Simulation summary

2D SnSiTe2 (SnS prototype), top Si+Te, bottom Sn+Te, clamped-lattice coherent switching, path coordinate s taken over all atoms | r2SCAN+rVV10 (remark: not checked against measurements) | armchair-direction polar displacement of the metals at reaction coordinate s = 0.12 Å 0.35 Å | armchair-direction polar displacement of the metals at reaction coordinate s = 0.23 Å 0.29 Å | armchair-direction polar displacement of the metals at reaction coordinate s = 0.37 Å 0.18 Å | armchair-direction polar displacement of the metals at reaction coordinate s = 0.47 Å 0.10 Å | armchair-direction polar displacement of the metals at reaction coordinate s = 0.59 Å 0.00 Å | armchair-direction polar displacement of the metals at reaction coordinate s = 0.73 Å -0.13 Å